At the r2SCAN+D3(BJ) level, Nb1 Pt1 Sn2 Te8 (P2/m) shows a mean distance from Te to its 3 nearest neighbours of 2.863 Å.